First-principles data

compound; symmetry; case; theory; remark; Franck–Condon shift d_FC in charge state +1, from the geometry of charge state +2 [eV]
α-quartz silicon dioxide; #154; H_i-P_Si complex, total magnetic moment 0 μB for q = +2 and 1 μB for q = +1; DFT-r2SCAN; "a lower electronic state was found; it has rearranged away from the named sites; one charge is never the lowest (negative U); the pair isn't bound at some charges; from an extrapolated curve; such values missed their lab check"; 4.50